[DFT (PBEsol)] CrNi6As (space group P4/mmm), on the lattice of CrNi6Sb: net magnetic moment μ = 0.32 μ_B/atom
[DFT (PBEsol)] F₆PdTa (space group Fm-3m): c11 = 34.17 GPa, c12 = 37.18 GPa, c44 = 2.03 GPa
[BEEF-vdW] GaIn₂Sb₃ (space group C2/c): DOS within ~0.4 eV of EF = 0.588 states/eV per atom
[HSE06+D3(BJ)] Sn2V2SSe7 (space group P3m1), on the lattice of Ti2V2SSe7: calculated band-gap energy = 0.00 eV
[DFT (PBEsol)] LaLu₂O₄ (space group Cmcm): average volume per atom = 13.8 Å^3/atom
[r2SCAN+D3(BJ)] Zr2TiPtSe8 (space group P2/m), at 3 GPa: longest center-to-vertex distance in the Zr coordination polyhedron = 2.671 Å, volume change = -7.012 %
[MN12-SX] Be₂Cd₃Se₄Te (space group R3m), uniaxial [0001] strain of +3%: calculated band-gap energy = 0.62 eV
[DFT (PBEsol)] ordered In₀.₈Ga₀.₂Sb (space group R-3m): formation energy = 0.01 eV atom⁻¹
[DFT (PBEsol)] Hf₃Pd₄Si₄ (space group Immm): DOS within ~0.4 eV of EF = 0.332 states/eV per atom
[DFT-LDA] TiVIr6 (space group P-6m2), at 20 GPa: DOS within ~0.2 eV of EF = 0.537 states/eV per atom
[r2SCAN meta-GGA] In₂Mg₃Pt₂ (space group R-3m): DOS within ~0.2 eV of EF = 0.279 states/eV per atom, polycrystalline shear modulus in the Voigt-Reuss-Hill approximation = 28.89 GPa, aggregate Young's modulus Y (VRH) = 78.80 GPa, c11 = 165.8 GPa, c12 = 125.3 GPa, c13 = 39.35 GPa
[r2SCAN+SOC] Al₄W₅ (space group I4/mmm): average volume per atom = 15.5 Å^3/atom
[LAK] As₂S₂Se (space group R3m), ε_biax = +1% in the (0001) plane, all other strains zero: directional harmonic mean hole mass ⟨1/mh*⟩⁻¹ = 0.509 m_0
[HSE06 hybrid DFT] AlNi₄Ti₂Zn (space group P-3m1), uniaxial [1-100] strain of -2.4%: DOS within ~0.2 eV of EF = 0.600 states/eV per atom, E(ε) − E(0) = 3.260 meV per atom, stress along the uniaxial loading direction (positive for tension) = -3.715 GPa
[DFT-LDA] As₃Ga₈P₄Sb (space group P3m1): formation energy = -0.29 eV atom⁻¹
[HSE06 hybrid DFT] CoNiPtSi₃ (space group Pmm2), uniaxial [100] strain of -2.4%: DOS within ~0.2 eV of EF = 0.361 states/eV per atom
[r2SCAN+D3(BJ)] SeO₃ (selenium trioxide) (space group Ama2): electron effective mass = 0.60 m_0
[DFT-LDA] Li2TiI6 (space group P-31m): calculated band-gap energy = 0.83 eV
[MACE-MPA-0 (machine-learned potential)] CrHfN₇Nb₅ (space group I4mm): compression modulus = 276 GPa
[DFT (PBEsol)] GeLa₄PTe₂ (space group Imma), Imma atomic arrangement with 46% mixed pairs: average volume per atom = 30.4 Å^3/atom
[HSE06 hybrid DFT] CoMoRh (space group P2₁/m) (remark: doubtful: it includes the strain energy of another functional's geometry): formation energy = 0.21 eV atom⁻¹
[r2SCAN+D3(BJ)] C₆H₈N₂O₂S (space group P2₁/c) (remark: doubtful: it includes the strain energy of another functional's geometry): formation energy = -0.32 eV atom⁻¹
[DFT-LDA] Co₂CuVZr₂ (space group C2/m): DOS within ~0.4 eV of EF = 1.117 states/eV per atom
[PET-OMat-S (machine-learned potential)] Hf₃NV (space group Pm-3m): polycrystalline shear modulus in the Voigt-Reuss-Hill approximation = 84.45 GPa, aggregate Young's modulus Y (VRH) = 214.6 GPa, c11 = 263.0 GPa, c12 = 102.1 GPa, c44 = 87.23 GPa, Poisson's ratio from the Hill-averaged bulk and shear moduli = 0.270